Within r²SCAN, LiCu5Si2 [Pmm2] is found to have a ΔEf of -0.12 eV per atom. Within r²SCAN+rVV10, LiV3O4 [I4/mmm] is found to have a ΔEf of -2.47 eV per atom. Within r²SCAN, Zr5CuIn3 [P63/mcm] is found to have a ΔEf of -0.33 eV per atom. Within r²SCAN, LaGaOSe₂ [No. 29] is found to have a ΔEf of -2.06 eV per atom. LaHg₂ [No. 191] was studied in GGA-PBE, where its ΔEf equals -0.51 eV per atom. Co3Ni2Be5 [P4/mmm] was studied in r²SCAN, where its ΔEf equals -0.31 eV per atom. K₂CoO₃ [No. 64] was studied in HSE, where its ΔEf equals -1.34 eV per atom. Within GGA-PBE, GaVMoO₇ [No. 1] is found to have a ΔEf of -2.00 eV per atom. Rb₂CuTaSe₄ [No. 70] was studied in r²SCAN+rVV10, where its ΔEf equals -1.11 eV per atom. Within HSEsol, SrLu₂ZnO₅ [No. 156] is found to have a ΔEf of -2.95 eV per atom. Ba₁₈Dy₇Ga₅O₃₆ [No. 150] was studied in HSE, where its ΔEf equals -2.77 eV per atom. Within r²SCAN+rVV10, RbB(OH)4 [I-4] is found to have a ΔEf of -1.66 eV per atom. YHf₂O₅F [No. 7] was studied in r²SCAN, where its ΔEf equals -3.89 eV per atom. Within GGA-PBE, La₂Os₂CuBr [No. 164] is found to have a ΔEf of -0.56 eV per atom. Tl₃BaCl₅ [No. 139] was studied in r²SCAN+rVV10, where its ΔEf equals -1.78 eV per atom. CaBiO₂Br [No. 107] was studied in r²SCAN, where its ΔEf equals -2.12 eV per atom. Hg₂PtI₆ [No. 2] was studied in vdW-DF3-opt2, where its ΔEf equals -0.14 eV per atom. ordered Rb₀.₅Li₀.₅Cl [No. 63] was studied in GGA-PBE, where its ΔEf equals -1.93 eV per atom. Within r²SCAN+D4, As₄S₇ [No. 12] is found to have a ΔEf of -0.01 eV per atom. Within r²SCANh, Ra2TiPoO6 [Fm-3m] is found to have a ΔEf of -2.58 eV per atom. Within r²SCAN+rVV10, HgAu₂Se₂ [No. 12] is found to have a ΔEf of -0.10 eV per atom. Within GGA-PBE, Na₂CrSiSe₄ [No. 7] is found to have a ΔEf of -0.63 eV per atom. Ba₂MnFeO₆ [No. 164] was studied in r²SCAN+U, where its ΔEf equals -2.35 eV per atom. Within r²SCAN, A15 Nb3Pt [Pm-3n] is found to have a ΔEf of -0.46 eV per atom. Within r²SCAN+rVV10, TlIn3Cl4 [R3] is found to have a ΔEf of -1.03 eV per atom. KOH·2H₂O [No. 107] was studied in r²SCAN+rVV10, where its ΔEf equals -1.24 eV per atom. Experimentally, KOH(H2O)2 (phase not stated) has a formation enthalpy of -251.2 kcal/mol (298.15 K). Mg₅Rh₂Pt [No. 123] was studied in r²SCAN, where its ΔEf equals -0.53 eV per atom. UIr₃B₂ [No. 191] was studied in GGA-PBE, where its ΔEf equals -0.50 eV per atom. Within r²SCAN, HfTa₄C₅ [No. 12] is found to have a ΔEf of -0.79 eV per atom. Within r²SCAN+rVV10, AcThS₃ [No. 62] is found to have a ΔEf of -2.41 eV per atom. Within r²SCAN+rVV10, MnRuCl₆ [No. 146] is found to have a ΔEf of -1.14 eV per atom. Tl₂Ag₂HfSe₄ [No. 134] was studied in r²SCAN+rVV10, where its ΔEf equals -0.68 eV per atom.